Task: estimate the r2SCAN-D4//ωB97X-D3(BJ) result for the gas-phase dissociative electron attachment e⁻ + GeCl2(NMe2) → GeCl2 + NMe2⁻ (remark: not checked against measurements).
Answer: 0 K thermochemical threshold energy 0.86 eV

Task: estimate the LAK on r2SCAN geometries result for an O atom (bonded to 3 In at 2.05 to 2.08 Å) in a-InZnO (In:Zn = 5:1) (no defects, quench #1) (remark: such values missed their lab check; a learned potential made the glass).
Answer: NQCC C_Q for ¹⁷O 5.67 MHz

Q: What does ωB97M-V//PBE0-D3(BJ) give for the gas-phase reaction B(OtBu)3 → B(OtBu)2 + OtBu (remark: not checked against measurements)?
A: The bond dissociation enthalpy at 298 K is 562.9 kJ/mol, the reaction free energy at 298 K and 1 bar is 498 kJ/mol, the reaction free energy at 500 K and 1 bar is 451 kJ/mol and the reaction free energy at 700 K and 1 bar is 405 kJ/mol.

Task: estimate the LAK on r2SCAN geometries result for an O atom (bonded to 3 Ga; 3.08 Å from the defect) at interstitial H (charge +1; as a hydroxyl; nearest metals Ga at 2.5 Å, Ga at 2.6 Å, In at 2.7 Å, Ga at 2.7 Å and In at 2.9 Å) in a-InGaO (In:Ga = 1:2) (remark: such values missed their lab check; a learned potential made the glass; includes a lasting rearrangement of the glass).
Answer: NQCC C_Q for ¹⁷O 6.65 MHz

Q: What does r2SCAN+rVV10 give for polar orthorhombic (Pca21) Hf0.5Zr0.5O2 with Ce on 6.25% of the cation sites ((111) film at +3% biaxial strain, one quasi-random Hf15Zr15Ce2O64 cell, lowest unconstrained path found for polarization reversal in 32 formula units) (remark: not checked against measurements)?
A: The ferroelectric switching barrier is 8.1 meV per formula unit.

Task: estimate the scalar-relativistic ωB97M-V result for an isolated system of one neutral aluminum atom and one neutral ruthenium atom (zero of energy at infinitely separated atoms, lowest electronic state obtained) (remark: not checked against measurements).
Answer: E_int at R = 0.5 Å 1092.6 eV, E_int at R = 0.6 Å 618.5 eV, E_int at R = 0.7 Å 376.4 eV, E_int at R = 0.8 Å 237.0 eV, E_int at R = 0.9 Å 150.8 eV and E_int at R = 1 Å 94.83 eV

Task: estimate the GGA-PBEsol result for polar orthorhombic HfO2 (space group 29) with a cation-site Ce fraction of 6.25% ((111) film with εxx = εyy = -1% in the film plane, one Hf30Ce2O64 SQS supercell, all polar units switched together via the tetragonal phase) (remark: not checked against measurements).
Answer: ferroelectric switching barrier 67.4 meV per formula unit, energy of the switched state referenced to the as-built state, dopants staying on the same sites 5.6 meV per formula unit and Ps along c (ΔP/2) 53.7 μC/cm2

Task: estimate the r2SCAN+rVV10 result for the reaction Zr(NMe2)4 → C8H23N4Zr* + H* (by C-H scission, with the H going to the surface's N; Zr(NMe2)4 = tetrakis(dimethylamido)zirconium) on bare (100) face of TiN (1.16 nm² periodic slab model) (remark: this method missed its lab check on barriers).
Answer: activation energy from the adsorbed state 1.33 eV and transition-state energy referenced to the reactants at infinite separation -1.86 eV

Task: estimate the RPBE//rev-vdW-DF2 result for the reaction Mo((CH3)3CN)2(C2H5)Cl* → Mo((CH3)3CN)2Cl* + C2H5* on Mo(110) (remark: this method puts whole depositions too far uphill; a bond is so stretched that an adsorbate may be little more than its pieces).
Answer: reaction energy E_rxn, non-interacting separate adsorbates -0.30 eV

Q: What does B2GP-PLYP-D3(BJ)//ωB97X-D3(BJ) give for the gas-phase dissociative ionization e⁻ + AlH2(hmds) → AlH2 + hmds⁺ (rearranged) + 2 e⁻ (hmds: bis(trimethylsilyl)amido) (remark: not checked against measurements)?
A: The 0 K thermochemical threshold energy is 10.39 eV.

Task: estimate the ωB97M-V/SMD//B3LYP-D4 result for P–O bond cleavage in PO(OH)2-OSi(OH)3 (phosphosilicate glass model cluster) via acidic hydrolysis with aqueous H3O⁺ (associative attack at 1 molar etchant, with 3 more water molecules included explicitly) (remark: this method missed its lab check; the change with temperature is unreliable; probably too high, as the hydronium must stay beside the bond).
Answer: Gibbs energy of activation at 80 °C taken as the largest increase from the reactants or any preceding minimum 135.9 kJ/mol, log10 k (Eyring, per bond, k in s⁻¹, 80 °C, 1 M etchant) -7.2, Gibbs energy of activation at 160 °C taken as the largest increase from the reactants or any preceding minimum 154.1 kJ/mol and log10 k (Eyring, per bond, k in s⁻¹, 160 °C, 1 M etchant) -5.6

Task: estimate the harmonic transition-state theory on RPBE//rev-vdW-DF2 result for the elementary step CH3N* + * → CH2N* + H* on Ir(111).
Answer: lg(k_fwd/s⁻¹) at 200 °C 1.5, lg(k_fwd/s⁻¹) at 300 °C 3.5, lg(k_fwd/s⁻¹) at 400 °C 4.9 and log10 of the backward rate constant in site⁻¹ s⁻¹ at 300 °C and unit coverages 5.5

Q: What does HSE06 ΔSCF on r2SCAN+rVV10 geometries give for a C atom (in C2H6Al; bonded to 3 H and Al; C-Al 2.02 Å) of the adsorbed product of the step O-SiMe3* + Al2Me6 → O-Al2Me5* + SiMe4 (earlier: SiMe3(NMe2) binds at O-H and loses NMe2 as HNMe2) on hydroxylated α-Al2O3(0001) surface with 15.3 bridging OH groups per nm² (0.73 nm⁻² coverage) (remark: not checked against measurements; the product may have lower forms)?
A: The core-level C 1s binding-energy shift (relative to C bonded to 3 H and Al in gaseous Al2Me6) is -1.21 eV.

Q: What does DFT-LDA give for the tetragonal P42/nmc phase of ZrO2 with Sc on 6.25% of the cation sublattice, 1.56% of O sites vacant for charge compensation and a further 1.56% vacant without compensation (unstressed, disorder represented by a single Zr30Sc2O62 quasirandom cell) (remark: not checked against measurements)?
A: The average high-frequency dielectric constant ε∞ is 5.85.

Q: What does r2SCAN meta-GGA give for the asymmetric 64° grain boundary (7 -5 10)/(3 -1 22) in C11b WSi2 (remark: not checked against measurements; a lower structure may exist)?
A: The γGB is 2.43 J/m2.

Q: What does r2SCAN+rVV10//rev-vdW-DF2 give for *CH3C(CH)CH2 → *CH2C(CH)CH2 + *H on the Al/Rh-terminated RhAl(110) facet (remark: the same calculation in rev-vdW-DF2 missed its lab check)?
A: The barrier height from the adsorbed reactant to the transition state is 0.95 eV.

Task: estimate the RPBE result for B(i) migration in rock salt ZrN (Fm-3m) (path: the lowest for long-range travel) (remark: a rival form or path lies close; not checked against measurements).
Answer: lowest eigenvalue of the saddle-point elastic dipole tensor relative to the orientation-averaged ground state (positive for lattice expansion) -10.0 eV, intermediate principal component of the activation elastic dipole, saddle point minus orientation-averaged ground state (positive if it expands the crystal) -0.6 eV and maximum eigenvalue of the elastic dipole difference P_saddle − ⟨Pgs⟩, with ⟨ ⟩ the average over orientations (positive = expansive) 9.9 eV

Task: estimate the r2SCAN meta-GGA result for the point defect N(i) in HfZrO4 (Pc) (ordered phase of the alloy, minimum-energy defect configuration at each q) (remark: not checked against measurements).
Answer: relaxation volume in charge state 0 7.3 Å³

Q: What does r2SCAN meta-GGA give for an In atom (with a share of the trapped electrons; neighbours O at 2.11, 2.25, 2.34 and 2.50 Å; nearest metal In at 3.25 Å; 2.19 Å from the defect) at an O vacancy (charge 0; the missing O was bonded to 1 In, 1 Ga and 1 Zn; nearest metals Zn at 2.2 Å, In at 2.2 Å, Ga at 2.6 Å, Zn at 3.2 Å and Zn at 3.3 Å) in low-density a-InGaZnO4 (ρ = 5.53 g/cm³) (remark: such values missed their lab check, which had only other elements; a learned potential made the glass; it may ionize in a larger cell)?
A: The indium-115 quadrupolar coupling C_Q is -267 MHz and the η (EFG) is 0.37.

Q: What does harmonic transition-state theory on optB88-vdW//rev-vdW-DF2 give for the surface reaction Rh(CH2CHCH2)3_ads → Rh(CH2CHCH2)2(CH2CHCH)_ads + H_ads on Rh(111) with 5.7 × 10¹⁴ cm⁻² of preadsorbed NH (periodic surface cell of 1.57 square nanometres) (remark: the same calculation in rev-vdW-DF2 missed its lab check on clean surfaces' barriers; the barrier may be too low, as DFT didn't follow the whole path; DFT didn't follow the whole path; may be too fast, as any rise to the separated fragments isn't counted)?
A: The lg(k_fwd/s⁻¹) at 200 °C is 2.8, the lg(k_fwd/s⁻¹) at 300 °C is 4.4 and the lg(k_fwd/s⁻¹) at 400 °C is 5.6.

Task: estimate the r2SCAN with HSE06 band edges result for the point defect Ta(i) in t-HfO2 (under the most favourable growth conditions for the dopant, Δμ_Ta = 0 eV relative to the elemental phase) (remark: a lower state may be missing; an unsure finite-size correction; not checked against measurements).
Answer: E_f(q = +4, EF = E_VBM) -10.67 eV

Task: estimate the r2SCAN+rVV10 result for the reaction Ru(tmm)(CO)3 → Ru(tmm)(CO)2* + CO (Ru(tmm)(CO)3 = tricarbonyl(trimethylenemethane)ruthenium) at a full inhibitor layer of benzotriazole (bound by benzotriazole + NH2* → C6H4N3* + NH3; 3.4 per nm²), less one molecule per cell, on a-Si3N4 with an areal density of 4.3 per nm² for NH2 and 4.3 per nm² for NH (1.16 nm² periodic slab model) (remark: an unconfirmed saddle; one patch of a glass that a learned potential made; the slab has a lower form).
Answer: Bader atomic charge of the N atom taking part in the reaction, at the transition state -1.58 e, Bader atomic charge of the Ru atom taking part in the reaction, at the transition state 0.84 e and Bader atomic charge of the C atom taking part in the reaction, at the transition state 1.14 e

Q: What does r2SCAN meta-GGA give for an O vacancy (charge +1; the missing O was bonded to 1 In and 2 Ga; nearest metals Ga at 1.7 Å, In at 1.8 Å, Ga at 2.8 Å, Zn at 3.3 Å and Ga at 3.4 Å) in amorphous In-Ga-Zn oxide (In:Ga:Zn = 1:2:1) (remark: not checked against measurements; a learned potential made the glass; this form is never the stable one in HSE06)?
A: The standard deviation of the full EPR spectrum due to In, Ga and H hyperfine splittings is 235.7 mT, the standard deviation σ of the entire In, Ga and H hyperfine pattern in ESR after removing the nucleus with the largest contribution is 46.9 mT and the spin delocalization (participation ratio, fraction of the ~170-atom cell) is 0.050.

Q: What does rev-vdW-DF2 give for SiFN(CH3)2(ads) → N(CH3)2(ads) + SiF(ads) on hexagonal MoSi2(10-11) (Si termination) (remark: not checked against measurements)?
A: The reaction energy E_rxn, non-interacting separate adsorbates is 0.09 eV.

Task: estimate the LAK on r2SCAN geometries result for a Zn atom (bonded to 4 O at 1.90 to 1.98 Å) in amorphous In-Zn oxide (In:Zn = 1:5) (defect-free, quenched sample 1) (remark: such values missed their lab check; a learned potential made the glass).
Answer: C_Q(⁶⁷Zn) 17.3 MHz

Q: What does HSE06-D3(BJ)//r2SCAN+rVV10 give for the etch step (*Si)SiH2Cl → *SiCl + SiH2(g) (SiH2 leaving) on slab of Si(111) whose top-layer atoms are each capped with one H (lateral cell size: 1.15 nm²) (remark: r2SCAN+rVV10 missed its lab check on desorption)?
A: The energy change on reaction to the separated products is 3.01 eV.

Q: What does r2SCAN-D4//ωB97X-D3(BJ) give for the gas-phase ion-pair formation e⁻ + Ca(allyl) → Ca⁺ + allyl⁻ + e⁻ (remark: not checked against measurements)?
A: The 0 K thermochemical threshold energy is 7.30 eV.

Q: What does HSE06 ΔSCF on r2SCAN+rVV10 geometries give for a C atom (in a molecule with no bond to the surface; bonded to 2 F and C; one of 2 alike) of intact adsorbed hexafluorobutadiene on amorphous SiO2 with 4.1 OH per nm² (coverage 0.69 per nm²) (remark: not checked against measurements; one small patch, and a learned potential made the glass; the surface is metastable, as it has a lower form)?
A: The C 1s core-level shift (CLS) from the line of C with bonds to 2 F and to C in gas-phase C4F6 is -0.63 eV.

Task: estimate the LAK on r2SCAN geometries result for an O atom (neighbours Ga at 1.93 Å (which has 4 O), Zn at 1.98 Å (4 O), Zn at 2.12 Å (5 O), Ga at 2.18 Å (5 O); H at 2.29 Å; 2.29 Å from the defect) at interstitial H (charge 0; as H on metal; nearest metals Zn at 1.7 Å, Ga at 1.9 Å, Ga at 2.7 Å, Zn at 2.9 Å and Ga at 2.9 Å) in a-GaZnO (Ga:Zn = 1:2) (remark: a learned potential made the glass; the structure isn't a minimum in HSE06; this form is never the stable one in HSE06).
Answer: s-channel spin population in the atom's projector augmented-wave sphere 0.006 electrons and p-orbital spin population in the atom's PAW sphere 0.189 electrons

Q: What does PBEsol on r2SCAN geometries give for Ru on N's site in Ta2N (P-31m) (the lowest of the inequivalent sites) (remark: not checked against measurements)?
A: The solution energy of Ru relative to bulk Ru and N2 is 7.66 eV.

Task: estimate the optB88-vdW//rev-vdW-DF2 result for Ir(CH3NC(CH3)NCH2)(CO)2 adsorbed on IrAl(110) terminated by both Al and Ir atoms (remark: the same calculation in rev-vdW-DF2 missed its lab check).
Answer: formation energy relative to Ir(s), CH4(g), NH3(g), H2O(g) and H2(g) 6.31 eV

Q: What does LAK on r2SCAN geometries give for an O atom (of a hydroxyl; neighbours In at 2.15 Å (which has 6 O), In at 2.24 Å (5 O), In at 2.36 Å (6 O); H at 1.065 Å; 1.06 Å from the defect) at interstitial H (charge +1; as a hydroxyl; nearest metals In at 2.6 Å, In at 2.6 Å, In at 2.7 Å, In at 2.8 Å and In at 2.8 Å) in amorphous In-Zn oxide (In:Zn = 1:1) (remark: such values missed their lab check; a learned potential made the glass; includes a lasting rearrangement of the glass)?
A: The NQCC C_Q for ¹⁷O is 2.12 MHz and the η (EFG) is 0.61.